Calculated properties

compound; space group; functional; phonon energy ħω below which 50% of the resistivity ρ(77 K) arises [meV]
Al₃Ba₂Ga₄Zn; P-4m2; r²SCAN; 11
ordered TiGe₀.₂₅Si₁.₇₅; P-1; GGA-PBEsol; 23
AlHf₃N; Cmcm; r²SCAN; 14
Co₃Ga₁₆Y₄; P4/mmm; r²SCAN; 14
Ti5Ru4Zn; P4/mmm; r²SCAN; 23
Nb3Sb; Pm-3n; PBEsol + SOC; 20
CaSi₃; I4/mmm; r²SCAN; 18
L12 Ir₃Ta; Pm-3m; PBEsol + SOC; 19
BNi₄Tb; P6/mmm; r²SCAN; 14
Ca2Pt2Cd; Immm; r²SCAN; 9.1
HfTi2N3; Immm; r²SCAN; 18
LaMgP₂Pd₂; P-3m1; r²SCAN; 6.0
PtSc₃Zn₂; P-3m1; r²SCAN; 7.0
In₃NiPt₂Sc₃; P-62m; r²SCAN; 9.4
Nb₃S₆Sn; P6₃22; PBEsol + SOC; 20
In₅IrYb; P4/mmm; r²SCAN; 9.0
C₂NTi₃; Immm; r²SCAN; 26
N₄Y₃Zr; Cmmm; r²SCAN; 21
Hf2Ga; I4/mcm; PBEsol + SOC; 11
C15 Cr₂Nb; -; r²SCAN; 18
TaW; Cm; r²SCAN; 17
CaGaN; P4/nmm; r²SCAN; 12
Ir₂MgSiSr; P4/nmm; PBEsol + SOC; 11
CsCl-type YZn; -; r²SCAN; 11